## orthorhombic Pt3ZnPbSb (Amm2)
HSE06 results
formation energy from the elements: -0.48 eV/atom

## tetragonal ordered LaIr2In0.5Ga1.5 (P-4m2)
BLYP results
formation energy from the elements: -0.68 eV/atom

## Cd6S2Se3Te (P31m)
MACE-MPA-0 (machine-learned potential) results
formation energy from the elements: -0.61 eV/atom

## SrAu4In (F-43m)
WC results
formation energy from the elements: -0.43 eV/atom